rhombohedral Ni₃PtO₆ (R3) / HSE06 / V/N: 9.7 Å³/atom